Calculated properties

Formula, Symmetry, Method, Remark, Formation energy from the elements [eV per atom], expt.
MnCoB₂, Pmn2₁, revPBE, doubtful: it includes the strain energy of another functional's geometry, -0.4, -
Sr2NbTiO6, I4/m, DFT-PBE, -, -3.0, -
EuIr2B2, Fddd, PBE+U, -, -0.6, -
PbSnCl₆, R3, PBE+D3, -, -1.1, -
Mg2CdZnO4, Pm, SevenNet-l3i5 (machine-learned potential), -, -1.9, -
TaNbC2, P-6, rSCAN, doubtful: it includes the strain energy of another functional's geometry, -0.2, -
Mn₃Ni₄ZnO₁₂, Im-3, PBE+U, -, -1.3, -
Mg₄HfZrO₈, C2/m, r2SCAN+rVV10, -, -3.3, -
HfMoN₂, P-6m2, PET-OMat-S (machine-learned potential), -, -1.0, -
ZrTiNb₄N₆, C2, DFT-PBEsol, -, -1.5, -
Ta₂NbPN₂, Pm, DFT-r2SCAN, doubtful: it includes the strain energy of another functional's geometry, -1.0, -
CSiO₄, P6₃, SevenNet-0 (machine-learned potential), -, -1.8, -
CoGe₂TeO₆, Fm-3m, revTPSS, doubtful: it includes the strain energy of another functional's geometry, -0.7, -
Eu4Hf3TiO12, P4/mmm, PBE+U, -, -3.7, -
CsLuC₂O₆, C2/c, SevenNet-0 (machine-learned potential), -, -2.2, -
KLiTi4O8, F-43m, DFT-PBE, -, -2.7, -
CoAlNi, P3m1, MACE-MPA-0 (machine-learned potential), -, -0.2, -
NaPbZrNbO₆, F-43m, DFT (LDA), -, -2.8, -
CuF, P6₃mc, DFT-PBEsol, -, -0.9, -
PbTi₂NbO₆, P4/mmm, MACE-MPA-0 (machine-learned potential), -, -2.2, -
PbSn9, C2, DFT-PBEsol, -, 0.0, -
AuLi2AsO4, P-42m, SevenNet-l3i5 (machine-learned potential), -, -1.3, -
Pb₃Si₅, Cm, PET-MAD-S 1.6 (machine-learned potential), -, 0.3, -
ZnSiN₂, R3m, DFT-PBEsol, doubtful, -0.6, -
Ba2PbRuO6, C2/m, DFT-PBE, -, -1.7, -
MgSiO₃, Pbcn, SevenNet-0 (machine-learned potential), -, -2.8, "formation enthalpy -1544 kJ/mol (Pbcn, 298 K)"
Fe₆PtCu, P4/mmm, DFT-r2SCAN, doubtful: it includes the strain energy of another functional's geometry, 0.0, -
Tm₃CoAl₁₀, Pmmm, DFT-PBE, -, -0.3, -
Zr₂TiO₆, I4/mmm, SCAN, doubtful: it includes the strain energy of another functional's geometry, -3.5, -
Ta₂Se₅, Pbam, DFT-PBEsol, -, -0.4, -
AuBiF₄, Cmmm, PBE+D3(BJ), -, -1.5, -
AuCuO, Cmme, PBEsol+D3(BJ), doubtful: it includes the strain energy of another functional's geometry, 0.0, -